r2SCAN+rVV10 predicts that the (112) CeZrIn6 surface (P4/mmm) has a work function of 4.0 eV.
r2SCAN+rVV10 gives CdPbSbP (Cc) a formation energy of 0.1 eV per atom.
r²SCAN gives Er4Cu5P7 (I-42m) (remark: 4f moments left out) a net magnetic moment of 0.0 μB per atom.
PBEsol predicts that LaY3O6 (Ia-3) has a bulk modulus of 143 GPa.
the filling of voids (the only filling that fitted) gives KUO3 (Pm-3m) a Li atoms taken up per formula unit of 3.
G₀W₀@r2SCAN gives scheelite-type potassium pertechnetate (I4_1/a) a theoretical band gap by G0W0 of 6.22 eV.
r²SCAN gives MgRuO4 (Cmmm) a theoretical least direct gap of 0.17 eV.
HSE06 predicts that LiTbS2 (R-3m) (remark: 4f levels left out) has a theoretical least direct gap of 3.87 eV and a theoretical band gap with spin-orbit coupling of 2.78 eV.